Calculated properties

When CoCu (space group Pm-3m, no. 221) is calculated with RPA@PBEsol (remark: doubtful: it includes the strain energy of another functional's geometry), the E_form is 0.25 eV per atom.
When CrB-type TaB is calculated with RPA@r2SCAN, the E_form is -0.87 eV per atom.
We ran rev-vdW-DF2 on MnPt2Se6 (space group C2/m, no. 12) (FM ordering) and found that its E_form is -0.36 eV per atom.
When In3GaAl3Sb7 (space group R3m, no. 160) is calculated with PBEsol, the E_form is -0.08 eV per atom.